Calculated properties

Ga7N3Sb2As2 (P1)
functional: PBEsol
formation energy: -0.13 eV per atom

monoclinic Ag$_4$SiCSe$_6$ (#6)
functional: WC
remark: doubtful: it includes the strain energy of another functional's geometry
formation energy: 0.14 eV per atom

Pd3Te2 (Cmcm)
functional: PET-OMat-S (machine-learned potential)
formation energy: -0.34 eV per atom

tetragonal PdCu$_2$Al (#123)
functional: AM05
remark: doubtful: it includes the strain energy of another functional's geometry
formation energy: -0.42 eV per atom

orthorhombic TiNb$_2$Ge (#63)
functional: PBEsol
formation energy: -0.31 eV per atom

rhombohedral InMoN$_2$ (#166)
functional: vdW-DF-cx
remark: doubtful: it includes the strain energy of another functional's geometry
formation energy: -0.25 eV per atom

orthorhombic In$_7$AlP$_8$ (#25)
functional: HSE06
remark: doubtful: it includes the strain energy of another functional's geometry
formation energy: 0.10 eV per atom

monoclinic In$_2$Al$_4$N$_3$P$_3$ (#8)
functional: PBEsol
formation energy: -0.55 eV per atom